Computed values

Calculations on Co on Zr's site in monoclinic ZrO2 (space group P21/c) (charge -2, spin 3/2, about C1 symmetry, nucleus: Zr with 7 O at 1.97 to 2.34 Å, 3.85 Å from the atom with the most spin) with r2SCAN on HSE06 geometries (remark: hardly checked against measurements for such a metal; the isotropic part lacks core polarization; in a test radical the isotropic part was over 25% off the all-electron value) yield a ⁹¹Zr anisotropic hyperfine coupling constant b (A∥ = a + 2b) of -0.29 MHz.
Calculations on Ta on Hf's site next to a vacancy of O in HfZrO4 (space group Pc) (polar orthorhombic phase, Hf and Zr in alternate (001) planes, charge -2, spin 1/2, on the O site with 1 Hf and 2 Zr at a mean 2.11 Å, about C1 symmetry, nucleus: Zr with 6 O at 2.16 to 2.46 Å and 1 Ta at 2.83 Å, 2.83 Å from the atom with the most spin) with r2SCAN on HSE06 geometries (remark: hardly checked against measurements for such a metal; the isotropic part lacks core polarization; in a test radical the isotropic part was over 25% off the all-electron value) yield a ⁹¹Zr anisotropic hyperfine coupling constant b (A∥ = a + 2b) of 4.09 MHz.